{"compound": "4H-SiC", "space_group": "P63mc", "system": "Al on Si's site next to B on Si's site, 4H polytype, charge 0, on the Si site with 4 C at 1.88 to 1.89 Å and the Si site with 4 C at 1.89 to 1.90 Å", "method": "DFT (r2SCAN)", "remark": "such values missed their lab check", "initial-state C 1s core-level shift ΔEB with respect to the perfect crystal for the atom at 0.9 Å from the defect centre [eV]": -0.05, "initial-state C 1s core-level shift ΔEB with respect to the perfect crystal for the atom at 2.3 Å from the defect centre [eV]": 1.10, "Si 2p ΔBE (initial state, defective minus perfect crystal, 2-atom average at 2.5 Å from the defect center) [eV]": -0.07, "C 1s ΔBE (initial state, defective minus perfect crystal, 2-atom average at 2.6 Å from the defect center) [eV]": -0.59, "initial-state C 1s core-level binding-energy shift relative to the perfect crystal (single atom 2.8 Å from the defect center, lower value of the 2 inequivalent sites at that distance) [eV]": 0.20, "initial-state C 1s core-level shift (CLS, binding-energy scale) from pristine bulk for one atom in the shell 2.8 Å from the defect center, higher in value of the shell's 2 site classes [eV]": 0.26}